Computed values

DFT (PBEsol) run on Al3AsP2 (space group I-4m2), (001) biaxial strain, ε = +1% finished: calculated E_g (direct) = 1.736 eV